DFT results

compound	symmetry	system	method	remark	result
ZnInGaO4	R3m, No. 160	La_In defect, ordered model, neutral	DFT (PBEsol)	its small supercell probably lowers the symmetry	d_La–O (4 nearest O) 2.37 Å; radial force constant kr between La and each of its 4 nearest O neighbours 4.2 eV/Å²; interatomic distance r between La and its 5th–6th closest O atoms 2.38 Å; k_stretch(La–O) for the 5th–6th nearest O 4.0 eV/Å²
sapphire (Al2O3)	-	La_Al defect, neutral, La relaxed off the site	DFT (PBEsol)	-	length of each of the 3 shortest La–O contacts, counting neighbors of La and of its unrelaxed position 2.13 Å; La–O bond-stretching force constant k (3 closest O among the neighbours of La and of its original site) 14.7 eV/Å²; La–O distance (4th to 6th nearest O among the neighbors of La and of its initial site) 2.48 Å; longitudinal spring constant between lanthanum and its 4th through 6th nearest oxygen atoms among the neighbors of its relaxed and initial positions 2.6 eV/Å²